Ga<sub>2</sub>O<sub>3</sub> in the amorphous state, O atom (bonded to 3 Ga; 3.04 Å from the defect) at interstitial H (charge +1; as a hydroxyl; nearest metals Ga at 2.3 Å, Ga at 2.6 Å, Ga at 2.7 Å, Ga at 2.8 Å and Ga at 2.9 Å); HSE06 on r2SCAN geometries (remark: such values missed their lab check; a learned potential made the glass; includes a lasting rearrangement of the glass); quadrupole coupling C_Q of ¹⁷O: 5.96 MHz
amorphous oxide of In and Zn in the atomic ratio 1:3, O atom (bonded to 5 Zn at 1.91 to 2.47 Å), quenched, defect-free, sample ID 3; HSE06 on r2SCAN geometries (remark: such values missed their lab check; a learned potential made the glass); quadrupole coupling C_Q of ¹⁷O: -4.16 MHz
amorphous In-Ga-Zn oxide (In:Ga:Zn = 4:2:3), O atom (bonded to 3 In; 2.37 Å from the defect) at interstitial H (charge +1; as a hydroxyl; nearest metals In at 2.6 Å, In at 2.7 Å, Zn at 2.9 Å, In at 3.2 Å and In at 3.3 Å); r²SCAN (remark: such values missed their lab check; a learned potential made the glass); quadrupole coupling C_Q of ¹⁷O: 3.24 MHz; field-gradient asymmetry η: 0.85
amorphous oxide of In and Zn in the atomic ratio 1:1, O atom (bonded to 3 In and 1 Zn; 3.78 Å from the defect) at interstitial H (charge -1; as H on metal; nearest metals In at 1.8 Å, In at 2.0 Å, In at 2.9 Å, In at 2.9 Å and In at 3.0 Å); LAK on r2SCAN geometries (remark: such values missed their lab check; a learned potential made the glass; usually not the lowest form at this charge); quadrupole coupling C_Q of ¹⁷O: 2.12 MHz
InGaZnO<sub>4</sub> in the amorphous state, O atom (bonded to 2 In and 1 Ga; 3.34 Å from the defect) at an O vacancy holding one H (charge -1; as H on metal; the missing O was bonded to 3 In and 1 Ga; nearest metals Ga at 2.0 Å, Ga at 2.2 Å, In at 2.3 Å, In at 2.3 Å and In at 2.9 Å); HSE06 on r2SCAN geometries (remark: such values missed their lab check; a learned potential made the glass; metals trap two of the electrons, and in HSE06 such forms are almost never as stable as charge +1; includes a lasting rearrangement of the glass); quadrupole coupling C_Q of ¹⁷O: 4.32 MHz
amorphous In-Ga-Zn oxide (In:Ga:Zn = 10:1:1), O atom (bonded to 3 In; 2.95 Å from the defect) at an O vacancy holding one H (charge -1; as H on metal; the missing O was bonded to 2 In and 1 Ga; nearest metals Ga at 2.0 Å, In at 2.7 Å, In at 3.0 Å, In at 3.1 Å and In at 3.4 Å); HSE06 on r2SCAN geometries (remark: such values missed their lab check; a learned potential made the glass; it may ionize in a larger cell; metals trap two of the electrons, and in HSE06 such forms are almost never as stable as charge +1; includes a lasting rearrangement of the glass); quadrupole coupling C_Q of ¹⁷O: 6.73 MHz
amorphous In-Ga-Zn oxide (In:Ga:Zn = 2:3:1), O atom (bonded to 1 In and 2 Ga; 2.79 Å from the defect) at an O vacancy holding one H (charge +1; as H on metal; the missing O was bonded to 2 In and 1 Ga; nearest metals Ga at 1.7 Å, In at 2.1 Å, In at 3.3 Å, In at 3.5 Å and Ga at 3.6 Å); HSE06 on r2SCAN geometries (remark: such values missed their lab check; a learned potential made the glass); quadrupole coupling C_Q of ¹⁷O: 5.67 MHz
amorphous In-Ga-Zn-O (In:Ga:Zn = 1:1:2), O atom (bonded to 2 In and 1 Ga; 3.75 Å from the defect) at an O vacancy holding one H (charge -1; as H on metal; the missing O was bonded to 2 In and 2 Zn; nearest metals In at 1.7 Å, Zn at 1.9 Å, Zn at 2.0 Å, Zn at 2.6 Å and Zn at 3.3 Å); HSE06 on r2SCAN geometries (remark: such values missed their lab check; a learned potential made the glass; it may ionize in a larger cell; metals trap two of the electrons, and in HSE06 such forms are almost never as stable as charge +1; includes a lasting rearrangement of the glass); quadrupole coupling C_Q of ¹⁷O: 3.83 MHz
amorphous oxide of In and Ga in the atomic ratio 3:1, O atom (bonded to 3 In and 1 Ga; 3.76 Å from the defect) at an O vacancy (charge +2; the missing O was bonded to 3 In; nearest metals In at 2.2 Å, In at 2.3 Å, In at 2.3 Å, In at 3.6 Å and In at 3.6 Å); r²SCAN (remark: such values missed their lab check; a learned potential made the glass); quadrupole coupling C_Q of ¹⁷O: 2.36 MHz; field-gradient asymmetry η: 0.29
amorphous In-Ga-Zn-O (In:Ga:Zn = 1:3:6), O atom (bonded to 1 In and 3 Zn; to 4 Zn without the defect; 3.83 Å from the defect) at an O vacancy holding two H (charge +2; as one H on metal and a hydroxyl; the missing O was bonded to 1 Ga and 3 Zn; nearest metals Ga at 1.8 Å, Zn at 2.1 Å, Zn at 2.3 Å, Zn at 2.8 Å and Zn at 3.3 Å); LAK on r2SCAN geometries (remark: such values missed their lab check; a learned potential made the glass; the structure isn't a minimum in HSE06; the sign means little, as η is near 1); quadrupole coupling C_Q of ¹⁷O: -2.13 MHz
amorphous Ga-Zn oxide (Ga:Zn = 1:5), O atom (bonded to 2 Ga and 1 Zn; 3.08 Å from the defect) at interstitial H (charge -1; as H on metal; nearest metals Zn at 1.7 Å, Zn at 2.0 Å, Zn at 2.2 Å, Zn at 3.0 Å and Ga at 3.2 Å); LAK on r2SCAN geometries (remark: such values missed their lab check; a learned potential made the glass; usually not the lowest form at this charge); quadrupole coupling C_Q of ¹⁷O: 4.94 MHz
amorphous In-Ga-Zn oxide (In:Ga:Zn = 1:4:1), O atom (bonded to 1 Ga and 3 Zn; 3.51 Å from the defect) at an O vacancy holding one H (charge -1; as H on metal; the missing O was bonded to 3 Ga; nearest metals Ga at 1.8 Å, Ga at 2.0 Å, Ga at 2.3 Å, In at 2.8 Å and Ga at 2.9 Å); LAK on r2SCAN geometries (remark: such values missed their lab check; a learned potential made the glass; metals trap two of the electrons, and in HSE06 such forms are almost never as stable as charge +1; includes a lasting rearrangement of the glass); quadrupole coupling C_Q of ¹⁷O: 3.35 MHz
amorphous In-Ga-Zn-O (In:Ga:Zn = 2:1:1), O atom (of a hydroxyl; neighbours Zn at 2.00 Å (which has 5 O), In at 2.18 Å (6 O), In at 2.25 Å (6 O); H at 1.007 Å; 1.01 Å from the defect) at interstitial H (charge +1; as a hydroxyl; nearest metals Ga at 2.4 Å, In at 2.5 Å, Zn at 2.6 Å, In at 2.6 Å and Zn at 3.0 Å); r²SCAN (remark: such values missed their lab check; a learned potential made the glass); quadrupole coupling C_Q of ¹⁷O: -3.93 MHz; field-gradient asymmetry η: 0.36
amorphous In-Ga-Zn-O (In:Ga:Zn = 3:1:2), O atom (bonded to 1 Ga and 3 Zn; 2.84 Å from the defect) at an O vacancy (charge 0; the missing O was bonded to 2 In, 1 Ga and 1 Zn; nearest metals Ga at 1.5 Å, In at 1.9 Å, Zn at 2.0 Å, In at 2.6 Å and Ga at 3.0 Å); r²SCAN (remark: such values missed their lab check; a learned potential made the glass); quadrupole coupling C_Q of ¹⁷O: -3.20 MHz; field-gradient asymmetry η: 0.71
amorphous In-Ga-Zn-O (In:Ga:Zn = 2:1:2), O atom (bonded to 1 In and 2 Zn; 3.73 Å from the defect) at an O vacancy holding one H (charge -1; as H on metal; the missing O was bonded to 1 In, 1 Ga and 1 Zn; nearest metals Ga at 1.8 Å, Zn at 2.0 Å, In at 2.5 Å, Zn at 3.0 Å and Zn at 3.3 Å); LAK on r2SCAN geometries (remark: such values missed their lab check; a learned potential made the glass; it may ionize in a larger cell; metals trap two of the electrons, and in HSE06 such forms are almost never as stable as charge +1; includes a lasting rearrangement of the glass); quadrupole coupling C_Q of ¹⁷O: 3.96 MHz
amorphous In-Ga-Zn-O (In:Ga:Zn = 3:1:1), O atom (bonded to 2 In, 1 Ga and 1 Zn at 1.89 to 2.39 Å), quenched, defect-free, sample ID 1; HSE06 on r2SCAN geometries (remark: such values missed their lab check; a learned potential made the glass); quadrupole coupling C_Q of ¹⁷O: -3.56 MHz
amorphous In-Zn oxide (In:Zn = 1:2), O atom (bonded to 3 Zn; to 1 In and 3 Zn without the defect; 3.00 Å from the defect) at an O vacancy holding one H (charge -1; as H on metal; the missing O was bonded to 1 In and 2 Zn; nearest metals Zn at 1.8 Å, Zn at 2.0 Å, In at 2.2 Å, In at 3.2 Å and Zn at 3.3 Å); r²SCAN (remark: such values missed their lab check; a learned potential made the glass; it may ionize in a larger cell; metals trap two of the electrons, and in HSE06 such forms are almost never as stable as charge +1); quadrupole coupling C_Q of ¹⁷O: 3.91 MHz; field-gradient asymmetry η: 0.24
amorphous In2O3, O atom (bonded to 4 In at 2.13 to 2.50 Å) (the lower in coupling of 2 such), defect-free, quenched sample 1; r2SCAN with semicore states (remark: such values missed their lab check; a learned potential made the glass); quadrupole coupling C_Q of ¹⁷O: 1.31 MHz
amorphous In-Ga-Zn-O (In:Ga:Zn = 5:1:6), O atom (bonded to 2 In and 2 Zn; 3.73 Å from the defect) at interstitial H (charge +1; as a hydroxyl; nearest metals Zn at 2.4 Å, Zn at 2.4 Å, In at 2.5 Å, Zn at 2.8 Å and In at 2.9 Å); HSE06 on r2SCAN geometries (remark: such values missed their lab check; a learned potential made the glass); quadrupole coupling C_Q of ¹⁷O: 3.20 MHz
amorphous In-Ga-Zn oxide (In:Ga:Zn = 1:2:1), O atom (bonded to 1 In and 3 Ga; to 1 In and 2 Ga without the defect; 3.99 Å from the defect) at an O vacancy (charge +2; the missing O was bonded to 3 Ga; nearest metals Ga at 2.5 Å, Ga at 2.7 Å, Ga at 3.3 Å, Zn at 3.3 Å and Zn at 3.4 Å); HSE06 on r2SCAN geometries (remark: such values missed their lab check; a learned potential made the glass; includes a lasting rearrangement of the glass); quadrupole coupling C_Q of ¹⁷O: -3.50 MHz
amorphous In-Ga-Zn-O (In:Ga:Zn = 1:3:2), O atom (bonded to 1 In and 3 Zn; 3.20 Å from the defect) at an O vacancy holding one H (charge -1; as H on metal; the missing O was bonded to 1 Ga and 3 Zn; nearest metals Ga at 1.6 Å, Zn at 1.6 Å, Ga at 2.0 Å, Ga at 3.2 Å and Ga at 3.3 Å); r²SCAN (remark: such values missed their lab check; a learned potential made the glass; it may ionize in a larger cell; metals trap two of the electrons, and in HSE06 such forms are almost never as stable as charge +1); quadrupole coupling C_Q of ¹⁷O: -1.85 MHz; field-gradient asymmetry η: 0.50